{"compound": "non-crystalline Ga2O3", "system": "O atom (bonded to 3 Ga at 1.84 to 1.92 Å), pristine, quenched model 5", "method": "HSE06 on r2SCAN geometries", "remark": "such values missed their lab check; a learned potential made the glass", "¹⁷O quadrupole coupling constant (C_Q) [MHz]": 6.63}
{"compound": "In migration along the fcc Ir Σ11 (113)[1-10] symmetric tilt GB", "method": "DFT (PBEsol)", "remark": "the same calculation in r2SCAN missed its lab check", "energy of In in the substitutional position above its ground-state configuration there [eV]": 0.00, "energy of the In_Ir–V_Ir pair relative to the most stable In state there [eV]": 0.77}
{"compound": "ScCp2Cl adsorbed on Al/Sc-terminated Al3Sc(111) precovered with 3.4 CH3CH(CH2)CH3 per nm²", "system": "cell cross-section 2.03 nm^2", "method": "RPBE//rev-vdW-DF2", "remark": "the same calculation in rev-vdW-DF2 missed its lab check on clean surfaces; it binds differently on the clean surface", "shift in adsorption energy vs. the clean surface (positive if weaker) [eV]": 1.51}
{"compound": "Ti(C6H6)2* → Ti(C6H6)* + C6H6* step on Si-terminated C54 TiSi2(111) at a N(CH3)2 pre-coverage of 3.9 nm⁻²", "system": "cell cross-section 1.82 nm^2", "method": "r2SCAN+rVV10//rev-vdW-DF2", "remark": "the same calculation in rev-vdW-DF2 missed its lab check on clean surfaces' barriers; the barrier may be too high, as the path starts above the reactants' lowest state; the layer rearranges into a higher form than its reference, and a lower one may exist; the search may have missed a lower arrangement of the layer; DFT didn't follow the whole path; it binds differently on the clean surface; the clean surface's value is doubtful", "ΔEa,app (covered − clean), with gas-phase reference states [eV]": 1.95}